Simulation summary

* Cu2SrCaMg2Si2N6 in C2: HSE06 density ρ 4.328 g cm⁻³, average nearest-neighbour interatomic distance 1.937 Å, a 5.743 Å, cell length b 9.840 Å, c lattice constant 6.069 Å, lattice angle β of the conventional cell 97.07 °
* LiCa2AlSe4 in I-4: HSE06 formation enthalpy -1.6 eV per atom
* Li2AlGaSSe3 in P1: r2SCAN effective mass of electrons 0.34 m0
* Li3SbS4 in I4/mmm, pressurized to 3 GPa: r2SCAN+D4 (remark: doubtful: the average over energy may be far from the value at the Fermi level itself, and can even change the other way) density of states within about 0.2 eV of the Fermi energy 0.447 states/eV per atom
* Ge2BiSbSe6 in Cm: PBEsol density of states within about 0.2 eV of the Fermi energy 0.316 states/eV per atom
* Ta3Mo5 in Imm2: PBEsol formation enthalpy -0.2 eV per atom
* Rb2LiCdF6 in Fm-3m, +1% biaxial strain in the (001) plane: LDA density of states within about 0.2 eV of the Fermi energy 0.685 states/eV per atom, energy relative to the unstrained structure 0.723 meV/atom, average in-plane stress (σxx + σyy)/2 (tensile > 0) 0.849 GPa
* Hf2Ni4ZnGa in P-3m1: WC density of states within about 0.2 eV of the Fermi energy 0.638 states/eV per atom